Simulation summary

With DD-r2SCANH, we obtain for ordered K0.4Li0.6Br (No. 12) a calculated direct band gap of 7.412 eV. With TASK, we obtain for ordered Ba0.5Sr0.5GeSe2 (No. 10) (at the lattice parameters of BaSrSn2Se4) a calculated direct band gap of 2.084 eV. Calculations on Sr6AsP2At3 (No. 12) (uniaxial [100] strain of -1%) with hybrid DFT (HSE06) yield a calculated direct band gap of 2.217 eV. With hybrid DFT (HSE06), we obtain for TiCu2PbS4 (No. 23) (pressurized to 3 GPa) a calculated direct band gap of 1.063 eV. Calculations on Sn2HfS5Se (No. 8) with r2SCAN+rVV10 yield a calculated direct band gap of 1.351 eV. Calculations on SnRb2ClBr5 (No. 107) with vdW-DF yield a calculated direct band gap of 0.941 eV. Calculations on MgHfN2 (P3m1) with r2SCANh yield a calculated direct band gap of 4.415 eV. Calculations on selenium disulphide (SeS2) (No. 166) with optPBE-vdW yield a calculated direct band gap of 0.961 eV. With r2SCAN0, we obtain for Nb2GaScO8 (No. 2) ((010)-plane biaxial strain: +4.5%, cell clamped out of plane) a calculated direct band gap of 5.464 eV. With DFT (r2SCAN), we obtain for AlB2N2P (No. 156) a calculated direct band gap of 1.192 eV. Calculations on Pb3AsO4F3 (No. 1) with hybrid DFT (HSE06) yield a calculated direct band gap of 4.987 eV. Calculations on Sr2Ca2SbBiO (No. 107) with DD-r2SCANH yield a calculated direct band gap of 1.700 eV. Calculations on CaV2O6 (C2/m) (-2.4% biaxial strain in the (001) plane) with DD-r2SCANH yield a calculated direct band gap of 5.483 eV. Calculations on C4H6N6O3 (No. 15) ((001)-plane biaxial strain: +2.4%, cell clamped out of plane) with HISS yield a calculated direct band gap of 4.100 eV. With r2SCAN0, we obtain for SrNa2Se2 (No. 164) (biaxially strained by -2% in the (11-20) plane) a calculated direct band gap of 4.398 eV. Calculations on SnHg3S4 (P-43m) (+2% biaxial strain in the (001) plane, other dimensions held) with GW (G₀W₀@r2SCAN) yield a calculated direct band gap of 1.614 eV.